DFT results

Crystal; Symmetry; Theory; Calculated VBM–CBM gap [eV]
BiPtAlSe4; Pm; r2SCAN+rVV10; 0.00